At the rev-vdW-DF2 level, SiH3/Si-terminated NiSi2(111) with an Cl precoverage of 7.8 nm⁻² (surface cell area 1.15 nm²) (remark: the surface itself rearranges; the layer rearranges into a higher form than its reference, and a lower one may exist) shows a shortest Si_ads–Si_surf distance of 2.37 Å and a length of the Si–H bond in the adsorbed state of 1.49 Å.

According to rev-vdW-DF2, SiHCl2 on Si-terminated tetragonal MoSi2(112) with 8.1 preadsorbed Cl atoms per nm² (surface cell area 1.24 nm²) (remark: the surface itself rearranges; the layer rearranges into a lower form than its reference; the layer has a lower arrangement that the search missed; may include a further rebuilding of the surface) has a shortest Si_ads–Si_surf distance of 2.42 Å, a d_max(Cl-Si) within the adsorbate of 2.07 Å and a length of the Si–H bond in the adsorbed state of 1.48 Å.

At the rev-vdW-DF2 level, SiCl2 adsorbate on delta-Ni2Si(100) indexed with b < a < c, Ni termination, precovered with Si at 13.4 nm⁻² (surface cell area 1.05 nm²) (remark: the surface itself rearranges; the layer rearranges into a higher form than its reference, and a lower one may exist) shows a shortest Si_ads–Si_surf distance of 2.34 Å and a length of the Cl–Si bond in the adsorbed state of 2.09 Å.